## BCl3 on fluorinated wurtzite ZnO(10-10), surface F density 11.9 × 10¹⁴ cm⁻², associative (non-dissociative) adsorption at 0.75 nm⁻²
HSE06-D3//r2SCAN+rVV10 results
remark: not checked against measurements; the surface is metastable, as it has a lower form; at best metastable, as a reacted form is lower in r2SCAN+rVV10; a bond of the surface opens
adsorption energy E_ads (negative = exothermic): -1.05 eV